Simulation summary

O vacancy in a-InGaZnO4 (quench rate 3 K/ps), Fermi level at the conduction band edge, relative to ½O2 / DFT (r2SCAN) (remark: a learned potential made the glass; not checked against measurements) / standard deviation of the site-dependent formation energy for the charge state q = +2: 0.70 eV
interstitial O in amorphous In-Zn oxide (In:Zn = 1:1), Fermi level at the conduction band minimum, against ½O2 / HISS (remark: a learned potential made the glass; not checked against measurements, and a related check on crystals missed) / standard deviation of the site-dependent formation energy for the charge state q = 0: 0.15 eV
Cl-doped amorphous Ga-Zn-O (one Cl_O, Ga:Zn = 1:2), EF = CBM, chemical-potential references ½Cl2, ½O2 / hybrid DFT (HSE06) (remark: a learned potential made the glass; not checked against measurements; some of its traps are shallow in r2SCAN, and may ionise in a larger cell) / standard deviation of the site-dependent formation energy for the charge state q = -1: 0.59 eV
interstitial H in amorphous In-La oxide (In:La = 5:1), Fermi level at the conduction band minimum, against ½H2 / HISS (remark: a learned potential made the glass; not checked against measurements; some of its traps are shallow in r2SCAN, and may ionise in a larger cell) / standard deviation of the site-dependent formation energy for the charge state q = -1: 0.40 eV
Cl on O's site in amorphous Ga-Zn oxide (Ga:Zn = 1:1), Fermi level at the conduction band minimum, against ½Cl2 and ½O2 / hybrid DFT (HSE06) (remark: a learned potential made the glass; not checked against measurements) / standard deviation of the site-dependent formation energy for the charge state q = +1: 0.33 eV
interstitial chlorine in amorphous indium zinc oxide (In:Zn = 1:3), Fermi level at the conduction band edge, relative to ½Cl2 / HSE06 (relaxed in HSE06) (remark: a learned potential made the glass; not checked against measurements) / standard deviation of the site-dependent formation energy for the charge state q = -1: 0.25 eV
oxygen vacancy in amorphous Ga–Sn–O (Ga:Sn = 1:1), Fermi level at the conduction band edge, relative to ½O2 / hybrid DFT (HSE06) (remark: a learned potential made the glass; not checked against measurements) / standard deviation of the site-dependent formation energy for the charge state q = +2: 0.86 eV
H at an O vacancy site in amorphous In Al oxide with In and Al in the atomic ratio 2:1, EF = CBM, chemical-potential references ½O2, ½H2 / hybrid DFT (HSE06) (remark: a learned potential made the glass; not checked against measurements; some of its traps are shallow in r2SCAN, and may ionise in a larger cell; at some sites another trap is over 1 eV lower) / standard deviation of the site-dependent formation energy for the charge state q = -1: 0.77 eV
oxygen vacancy in amorphous In–Ga–O (In:Ga = 1:1), Fermi level at the conduction band edge, relative to ½O2 / HISS (remark: a learned potential made the glass; not checked against measurements) / standard deviation of the site-dependent formation energy for the charge state q = +2: 0.78 eV
interstitial H in a non-crystalline In-Al-Zn mixed oxide (In:Al:Zn = 3:1:2 by moles of metal), Fermi level at the conduction band edge, relative to ½H2 / HSE06 (relaxed in HSE06) (remark: a learned potential made the glass; not checked against measurements) / standard deviation of the site-dependent formation energy for the charge state q = +1: 0.27 eV / standard deviation of the formation energy over sites in charge state -1 (only hydride configurations counted for charge -1): 0.25 eV
interstitial hydrogen in amorphous indium scandium oxide (In:Sc = 5:1), Fermi level at the conduction band edge, relative to ½H2 / DFT (r2SCAN) (remark: a learned potential made the glass; not checked against measurements) / standard deviation of the site-dependent formation energy for the charge state q = +1: 0.12 eV / standard deviation of the formation energy over sites in charge state -1 (only hydride configurations counted for charge -1): 0.32 eV
O vacancy in amorphous In–Sn–Zn–O with a cation ratio In:Sn:Zn of 4:1:1, Fermi level at the conduction band edge, relative to ½O2 / hybrid DFT (HSE06) (remark: a learned potential made the glass; not checked against measurements; some of its traps are shallow in r2SCAN, and may ionise in a larger cell; at some sites another trap is over 1 eV lower) / standard deviation of the site-dependent formation energy for the charge state q = 0: 0.56 eV
interstitial H in amorphous In-Si-Zn oxide (In:Si:Zn = 3:1:2), Fermi level at the conduction band minimum, against ½H2 / DFT (r2SCAN) (remark: a learned potential made the glass; not checked against measurements) / standard deviation of the site-dependent formation energy for the charge state q = +1: 0.29 eV / standard deviation of the formation energy over sites in charge state -1 (only hydride configurations counted for charge -1): 0.40 eV
H at an O vacancy site in amorphous In W oxide with In and W in the atomic ratio 5:1, EF = CBM, chemical-potential references ½O2, ½H2 / DD-PBE0 (remark: a learned potential made the glass; not checked against measurements; single trapped electrons weren't searched, and may be lower in hybrids) / standard deviation of the site-dependent formation energy for the charge state q = +1: 0.40 eV
O_i in a-Ga2O3, Fermi level at the conduction band edge, relative to ½O2 / DD-PBE0 (remark: a learned potential made the glass; not checked against measurements, and a related check on crystals missed) / standard deviation of the site-dependent formation energy for the charge state q = -2: 0.38 eV
interstitial H in a non-crystalline In-Sn-Zn mixed oxide (In:Sn:Zn = 1:1:1 by moles of metal), Fermi level at the conduction band edge, relative to ½H2 / hybrid DFT (HSE06) (remark: a learned potential made the glass; not checked against measurements) / standard deviation of the site-dependent formation energy for the charge state q = +1: 0.19 eV / standard deviation of the formation energy over sites in charge state -1 (only hydride configurations counted for charge -1): 0.54 eV